Calculated properties

LDA gives intermetallic Ta2WAl in P4/mmm, no. 123 (remark: doubtful: it includes the strain energy of another functional's geometry) an enthalpy of formation of -0.09 eV/atom.

GGA-PBEsol predicts that Ni2Sn3 in P-3m1 has an enthalpy of formation of -0.11 eV/atom.

r²SCAN gives the silver bismuth antimonide Ag2BiSb in Pma2, no. 28 (2 + 2 superlattice) an enthalpy of formation of 0.11 eV/atom.

LDA gives intermetallic Y4PdPtAl2 in Pmm2, no. 25 (1 + 1 superlattice) (remark: doubtful: it includes the strain energy of another functional's geometry) an enthalpy of formation of -0.71 eV/atom.

r²SCAN predicts that Sc2GeTe in R-3m, no. 166 has an enthalpy of formation of -1.20 eV/atom.

PET-OMAD-S+D3(BJ) (machine-learned potential) predicts that Al2SeSBrCl in Pm, no. 6 (1 + 1 superlattice) has an enthalpy of formation of -1.17 eV/atom.

GGA-PBEsol gives rhombohedral perovskite BiAlO3 an enthalpy of formation of -2.21 eV/atom.

OFR2 gives intermetallic Hf2Ta2WRu in P4/mmm, no. 123 (1 + 1 superlattice) (remark: doubtful: it includes the strain energy of another functional's geometry) an enthalpy of formation of -0.27 eV/atom.

GGA-PBEsol gives intermetallic Nb3Co in Pm-3n, no. 223 an enthalpy of formation of -0.07 eV/atom.

SOGGA gives SrYLuH8 in Pmm2 (2 + 2 superlattice) an enthalpy of formation of -0.38 eV/atom.

GGA-PBEsol predicts that V2Cu2AlIn in P4/nmm (2 + 2 superlattice) has an enthalpy of formation of -0.09 eV/atom.

LDA predicts that MgFePd2 in Pmmm (remark: not the ground state) has an enthalpy of formation of -0.28 eV/atom.